First-principles data

Mg14HgCdO16 (P4/mmm) by Boltzmann equation in r²SCAN -> mean relative phonon linewidth at 300 K (BTE, r2SCAN) 1.94 %, orientation-averaged phonon thermal conductivity at 300 K from r²SCAN Boltzmann transport calculations 6.83 W/(m·K), r²SCAN κ_l,avg at T = 300 K and grain size d = 20 nm 3.72 W/(m·K)
niobium(II) oxide (NbO) (Pm3̄m) by GGA-PBEsol -> logarithmic average phonon frequency ω_log 26.7 meV, defect-free London length λ_L 43 nm, coherence length ξ of the defect-free superconductor 419 nm, Fermi-surface variation of the superconducting energy gap Δ 97 %, λ⟨ω²⟩ 496 meV²